Computed values

LDA on r²SCAN+rVV10 geometries run on freestanding anatase (I41/amd) TiO2 (101) slab with 4 cation layers, (2×1) cell, 4 HF(ads)/39 Å² on each side (remark: not checked against measurements; these methods wrongly put other TiO2 phases below rutile) finished: total energy referenced to the bulk P42/mnm rutile phase and isolated HF molecules (T = 0 K) = -454.6 meV per cation, bulk transformation energy from rutile (P42/mnm) to the polymorph from which the slab was cut = -35.8 meV per cation